First-principles data

r²SCAN+rVV10//rev-vdW-DF2 run on the reaction CH3* → CH2* + H* on Si-terminated NbSi2(10-12) (remark: the same calculation in rev-vdW-DF2 missed its lab check; the barrier may be too low, as DFT didn't follow the whole path) finished: activation barrier from the adsorbed reactant = 0.94 eV
DLPNO-CCSD(T)/CBS//B3LYP-D4 plus ωB97M-V/SMD solvation run on aqueous B-N scission with OH⁻ as the etching species (B(OH)2-NHSiH3 cluster for SiBN), extra explicit waters: 3, etchant: 1 M, mechanism: associative (remark: this method missed its lab check) finished: Gibbs energy barrier at 25 °C (largest rise from the reactants or any minimum reached first) = 64.5 kJ/mol, log10 of the Eyring rate per bond in s⁻¹ (25 °C, 1 mol/L of etchant) = 1.5
transition-state theory on RPBE//r²SCAN+rVV10 run on H-passivated Si0.75Ge0.25(001)-(2×1) strained to the Si lattice constant (−1.0%), reaction H* + H* → H2(g) (recombinative desorption) at the two atoms of one dimer (Ge-H and Ge-H), lateral cell area of 2.36 nm² (remark: r2SCAN+rVV10 missed its lab check on barriers; one random arrangement of the alloy) finished: log10 of the rate constant of crossing the barrier in s⁻¹ (400 °C) = -1.2, log10 of the rate constant of crossing the barrier in s⁻¹ (600 °C) = 2.2, log10 of the rate constant of crossing the barrier in s⁻¹ (800 °C) = 4.4, log10 of the rate constant of crossing the barrier in s⁻¹ (1000 °C) = 5.9
RPBE ΔSCF on r²SCAN+rVV10 geometries run on adsorbate-free Cu (111) facet, C atom (in CH3S; bonded to 3 H and S; one of 2 alike) of reacted Me2S2 (split into 2 × CH3S (on Cu)), coverage 1.14 × 10¹⁴ cm⁻² (remark: its lab check passed, but had no case like this; other products may be lower) finished: core-level C 1s binding energy (from the Fermi level, calibrated to one measured line) = 284.50 eV
transition-state theory on rev-vdW-DF2//r²SCAN+rVV10 run on bare W(110), reaction [C2H3O2]* + Mo(C6H6)2 → [C2H3O2]Mo(C6H6)* + C6H6 at a full inhibitor layer of acetic acid (bound by AcOH → C2H3O2* + ½ H2; 7.4 per nm²), 1.48 nm² cell, gas at 10 Pa (remark: not checked against measurements; a lower path may exist; from a constrained structure, not a true saddle; with estimated vibrations) finished: Arrhenius activation energy of the reaction from the adsorbed state (250 °C) = 2.32 eV, log10 of the rate constant of the reaction from the adsorbed state in s⁻¹ (250 °C) = -10.4, log10 of the reverse rate constant in s⁻¹ (250 °C) = 0.8
r²SCAN+rVV10 run on p(2×1)-O/Mo(110) (0.5 ML, threefold hollow), C atom (bonded to 2 H, C and S) of intact adsorbed BuSH, coverage 0.89 × 10¹⁴ cm⁻² (remark: at best metastable, as a reacted form is lower) finished: bond length C-H = 1.09 Å, bond length C-C = 1.51 Å, bond length C-S = 1.83 Å, height above the adsorbate-free surface's top heavy atom = 2.4 Å
RPBE on r²SCAN geometries run on cubic ruthenium aluminide in Pm-3m, Au diffusing by the vacancy mechanism, Ru sublattice, paired with V_Ru, rich limits at the elemental references or the onset of spontaneous vacancy formation, other compounds not considered (remark: the same calculation in r2SCAN missed its lab check; an upper bound; diffusion in real samples may be far faster) finished: activation energy of diffusion with equilibrium vacancies (Ru-rich) = 3.69 eV, activation energy of diffusion with equilibrium vacancies (Al-rich) = 2.43 eV
PBEsol + transition-state theory with r²SCAN vibrations run on CaSi in Cmcm, 0.2 at.% excess Ca (remark: the same calculation in r2SCAN missed its lab check on diffusion in compounds; a lower path may exist) finished: Arrhenius activation energy at 300 °C of the net-transport (not tracer) diffusivity of whole formula units (along b) = 3.74 eV, log10 of the net-transport (not tracer) diffusivity of whole formula units in cm²/s at 100 °C (along b) = -50.4, log10 of the net-transport (not tracer) diffusivity of whole formula units in cm²/s at 300 °C (along b) = -32.8, log10 of the net-transport (not tracer) diffusivity of whole formula units in cm²/s at 400 °C (along b) = -27.9
DFT-HSE06 run on Zr monovacancy in a freestanding 1T-phase ZrSe2 monolayer (remark: such sites, shapes and spins missed their lab check) finished: net spin moment (charge +2) = 0.0 μB, net spin moment (charge +1) = 1 μB, net spin moment (charge 0) = 0.0 μB, net spin moment (charge -1) = 1 μB, net spin moment (charge -2) = 0.0 μB
transition-state theory on rev-vdW-DF2//r²SCAN+rVV10 run on bare Ru(0001), MoCl5 adsorbed on a full inhibitor layer of butanal (bound by butanal → C4H7O* + ½ H2; 3.8 per nm²), less one molecule per cell,, 1.57 nm² cell, gas at 10 Pa (remark: not checked against measurements; the inhibitors move aside, over an unknown barrier; with estimated vibrations) finished: log10 of the equilibrium fractional coverage by the intact molecule, ignoring reactions (400 °C) = 0.0
r²SCAN+rVV10 run on supported cluster of 3 ruthenium atoms on bare β-Si3N4(0001), unreacted with the surface (remark: this method missed its lab check; an atom lies within the surface; the surface is metastable, as it has a lower form) finished: energy of the heaped or upright form less the flat-lying form = 1.81 eV
HSE06+D3(BJ)//r²SCAN+rVV10 run on 2-atom Ru cluster on α-cristobalite SiO2(101) with 4.9 F per 100 Å², most stable structure located, not reacted with the substrate (remark: the same calculation in r2SCAN+rVV10 missed its lab check; rests on an intact structure that is metastable against reacting with the surface) finished: binding energy per atom against isolated adatoms (positive if bound) = 0.97 eV, energy to detach one atom as an isolated adatom = 1.93 eV, binding energy per atom against free atoms (positive if bound) = 1.25 eV
DFT-PBEsol run on anatase TiO2 supercell of 8 formula units with 1 La and 1 P substituting for Ti, lowest-energy configuration found, zero stress, space group P1, axes of the ideal anatase cell with a ≤ b (remark: the same calculation in PBEsol on the r2SCAN+rVV10 structure missed its lab check; the anatase cell is probably only metastable; the anatase cell is partly reconstructed) finished: optical permittivity along a = 4.68, optical permittivity along b = 5.19, optical permittivity along c = 4.71
RPBE//r²SCAN+rVV10 run on fluorinated rutile SnO2(110) (9.3 F/nm²), reaction Sn(acac)* + 3 F* → Sn vacancy + SnF3(acac)(g) at a top Sn atom (originally bonded to 5 O and 1 F), A = 1.29 nm² per surface cell (remark: not checked against measurements; sensitive to the slab's thickness) finished: desorption energy of the etch product = 1.35 eV
LAK on r²SCAN geometries run on amorphous InGaZnO4 of low density (5.24 g/cm³), Ga atom (bonded to 3 O and 1 H; to 4 O without the defect; 1.84 Å from the defect) at an O vacancy holding one H (charge -1; as H on metal; the missing O was bonded to 2 Ga and 1 Zn; nearest metals Ga at 1.8 Å, Ga at 1.9 Å, Zn at 2.4 Å, Zn at 3.1 Å and Zn at 3.3 Å) (remark: such values missed their lab check; a learned potential made the glass; metals trap two of the electrons, and in HSE06 such forms are almost never as stable as charge +1) finished: quadrupole coupling C_Q of ⁷¹Ga = 38.1 MHz
DFT-HSE06 run on ferroelectric orthorhombic hafnium dioxide, Li in an interstitial position (Li_i) (remark: this charge state isn't settled) finished: distance from the Li atom to its nearest neighbour, O (charge -1) = 1.80 Å